## SiGe in Cm
LAK results
remark: doubtful: it includes the strain energy of another functional's geometry
energy difference ΔE with respect to the Pmma ordered configuration: 0.277 meV per atom

## PbSnO$_2$ in I$\bar{4}$m2
DFT (LDA) results
remark: doubtful: it includes the strain energy of another functional's geometry
energy difference ΔE with respect to the Pmma ordered configuration: -2.307 meV per atom

## ZrNbN$_2$ in Pmmn
LAK results
remark: doubtful: it includes the strain energy of another functional's geometry
energy difference ΔE with respect to the Pmma ordered configuration: -22.49 meV per atom

## ordered Sn$_{0.5}$Si$_{0.5}$ in I2$_1$2$_1$2$_1$
DFT-PBE results
energy difference ΔE with respect to the Pmma ordered configuration: -28.42 meV per atom